[AM05] Cd2SiGeO6 [R3]: enthalpy of mixing ΔH_mix from the R-3 end members CdSiO3 and CdGeO3 = 5.253 meV per atom